Simulation summary

Calculations on orthorhombic ZnMgCo4Sc2 [Amm2, No. 38] with DFT-PBEsol yield a formation energy of -0.12 eV/atom.
With DFT-PBEsol, we obtain for LuAlF6 [Fm-3m] a formation energy of -3.77 eV/atom.
With SevenNet-0 (machine-learned potential), we obtain for monoclinic Ta2ScYO8 [P2, No. 3] a formation energy of -3.26 eV/atom.
With DFT-HSE06, we obtain for trigonal SnInPt4Ba2 [P-3m1, No. 164] (remark: doubtful: it includes the strain energy of another functional's geometry) a formation energy of -0.82 eV/atom.
Calculations on orthorhombic Al3Zr2Sc [Imma, No. 74] with r2SCAN+SOC (remark: doubtful: it includes the strain energy of another functional's geometry) yield a formation energy of -0.48 eV/atom.
With MACE-MPA-0 (machine-learned potential), we obtain for PdPtSi4 [Fdd2] a formation energy of -0.36 eV/atom.
Calculations on orthorhombic Li9SiGe2 [Immm, No. 71] with optPBE-vdW yield a formation energy of -0.32 eV/atom.
Calculations on tetragonal Ag2SrGeSi [I4mm, No. 107] with r2SCAN+rVV10 yield a formation energy of -0.34 eV/atom.